DFT results

Al<sub>2</sub>SeS (R3m, no. 160) was studied in GW (G0W0 from PBE), where its computed min. direct gap equals 3.413 eV.
Ge<sub>2</sub>BiSb<sub>3</sub>S<sub>8</sub> (C222, no. 21) was studied in optB88-vdW, where its E<sub>f</sub> equals -0.4 eV/atom.
Within PBE+D3(BJ), Sb<sub>2</sub>Se<sub>2</sub>Te (R3m, no. 160) ((0001) in-plane biaxial strain of -2%) is found to have a lowest zone-center optical phonon frequency (negative if imaginary) of 51.60 cm^-1.
Co<sub>3</sub>Ni<sub>3</sub>PdZn (P4mm, no. 99) ((110) in-plane biaxial strain of -1%) was studied in DFT-PBEsol, where its magnetization M equals 0.9 Bohr magnetons per atom.
Pt<sub>2</sub>Ga<sub>3</sub> (P-3m1, no. 164) was studied in CHGNet 0.3.0 (machine-learned potential), where its lowest zone-center optical phonon frequency (negative if imaginary) equals -46.28 cm^-1.
half-Heusler TaFeSb was studied in SevenNet-l3i5 (machine-learned potential), where its polycrystalline shear modulus in the Voigt-Reuss-Hill approximation equals 58.79 GPa, its Young's modulus (Voigt–Reuss–Hill average) equals 158.9 GPa, its stiffness matrix element C11 equals 276.1 GPa, its stiffness matrix element C12 equals 129.8 GPa, its stiffness matrix element C44 equals 50.79 GPa and its Voigt-Reuss-Hill Poisson ratio ν<sub>VRH</sub> equals 0.352.
ScNiAl (Amm2, no. 38) was studied in DFT-PBE, where its V/N equals 16 Å^3/atom.
Within PET-OMat-S (machine-learned potential), B2 CoAl (Pm-3m, no. 221) ((001) in-plane biaxial strain of +2%) is found to have an E<sub>strained</sub> − E<sub>unstrained</sub> of 7.527 meV atom⁻¹ and a direction-averaged in-plane stress σ<sub>ip</sub> (positive for tension) of 5.280 GPa.
Within DFT (r2SCAN), Mn2IrCoGe2 (P-6m2) (+2% biaxial strain in the (0001) plane) (remark: doubtful) is found to have a V/N of 14 Å^3/atom.
Within rev-vdW-DF2, PbGeCSe (P3m1) is found to have an E<sub>f</sub> of 0.4 eV/atom.
Within DFT-PBEsol, As (Pm-3m, no. 221) (remark: doubtful) is found to have an average band velocity magnitude at E<sub>F</sub> of 15.79 10⁵ m/s.
Within DFT (r2SCAN), VWN2 (Pmm2) (-2.4% uniaxial strain along [001]) is found to have a V/N of 9 Å^3/atom.